DFT results

Task: estimate the r2SCAN+rVV10 result for Na5PS4Cl2 (space group Amm2).
Answer: formation energy -1.37 eV atom⁻¹

Q: What does GGA-PBEsol give for Na2PtH2 (space group I4/mmm)?
A: The formation energy is -0.28 eV atom⁻¹.

Q: What does r2SCAN meta-GGA give for LiPdAs (space group No. 216)?
A: The formation energy is -0.48 eV atom⁻¹.

Task: estimate the r2SCAN meta-GGA result for Y<sub>2</sub>Ti<sub>3</sub>MoO<sub>12</sub> (space group No. 2).
Answer: formation energy -3.27 eV atom⁻¹

Q: What does r2SCAN+rVV10 give for Cu<sub>2</sub>CrSnS<sub>4</sub> (space group No. 121)?
A: The formation energy is -0.48 eV atom⁻¹.

Task: estimate the GGA-PBEsol result for B2 NiGa.
Answer: formation energy -0.41 eV atom⁻¹
As measured, it has a formation enthalpy of -91 kJ/mol (B2).

Q: What does r2SCAN meta-GGA give for Au4Pb (space group I4/m)?
A: The formation energy is 0.04 eV atom⁻¹.

Q: What does r2SCAN meta-GGA give for CdInGaSe<sub>4</sub> (space group No. 82)?
A: The formation energy is -0.74 eV atom⁻¹.

Q: What does r2SCAN meta-GGA give for ScNb<sub>3</sub>C<sub>4</sub> (space group No. 221)?
A: The formation energy is -0.71 eV atom⁻¹.

Task: estimate the r2SCAN meta-GGA result for K2Ga2As2O7 (space group Imm2).
Answer: formation energy -1.82 eV atom⁻¹

Q: What does r2SCAN+rVV10 give for Na<sub>2</sub>O<sub>2</sub> (space group No. 205)?
A: The formation energy is -1.16 eV atom⁻¹.
In experiments on Na2O2 (P-62m), the formation enthalpy is -504.6 kJ/mol, or -1.307 eV/atom (298 K).

Task: estimate the r2SCAN meta-GGA result for LiPtZnSb (space group F-43m).
Answer: formation energy -0.44 eV atom⁻¹

Task: estimate the r2SCAN meta-GGA result for Mg<sub>2</sub>Zr<sub>2</sub>Se<sub>2</sub>S<sub>3</sub> (space group No. 164).
Answer: formation energy -1.58 eV atom⁻¹

Q: What does HSE06+D3 give for CuSH (space group No. 164)?
A: The formation energy is -0.14 eV atom⁻¹.

Q: What does r2SCAN meta-GGA give for Li<sub>3</sub>RhAl<sub>2</sub> (space group No. 164)?
A: The formation energy is -0.46 eV atom⁻¹.

Task: estimate the r2SCAN meta-GGA result for Lu<sub>2</sub>NiSn<sub>6</sub> (space group No. 65).
Answer: formation energy -0.30 eV atom⁻¹

Task: estimate the r2SCAN meta-GGA result for TaC (space group No. 194).
Answer: formation energy -0.68 eV atom⁻¹
When TaC (phase not stated) is measured, the formation enthalpy is -0.7467 eV/atom (single crystal, 298.15 K, extrapolated to x = 1 from TaC_x data, oxygen bomb calorimetry).

Task: estimate the r2SCAN+rVV10 result for GeAsSe (space group R-3m).
Answer: formation energy -0.15 eV atom⁻¹

Q: What does r2SCAN meta-GGA give for YOsH<sub>6</sub> (space group No. 119)?
A: The formation energy is -0.25 eV atom⁻¹.

Q: What does r2SCAN meta-GGA give for LaCdSb<sub>2</sub> (space group No. 129)?
A: The formation energy is -0.76 eV atom⁻¹.

Task: estimate the r2SCAN+rVV10 result for AgReO<sub>4</sub> (space group No. 62).
Answer: formation energy -1.39 eV atom⁻¹
In experiments on AgReO4 (I41/a), the formation enthalpy is -736.38 kJ/mol.

Q: What does HSE06 hybrid DFT give for CaMgIn<sub>2</sub> (space group No. 225)?
A: The formation energy is -0.32 eV atom⁻¹.

Task: estimate the r2SCAN+rVV10 result for Ca<sub>2</sub>Mn<sub>4</sub>As<sub>3</sub>P (space group No. 164).
Answer: formation energy -0.93 eV atom⁻¹

Q: What does r2SCAN meta-GGA give for ZrCuGa (space group No. 187)?
A: The formation energy is -0.50 eV atom⁻¹.